DFT results

AsK4PZn [R3m, rhombohedral] by DFT-PBEsol => energy of mixing ΔE_mix (reference states: K4ZnAs2 and K4ZnP2, both in space group R-3m) 1.000 meV/atom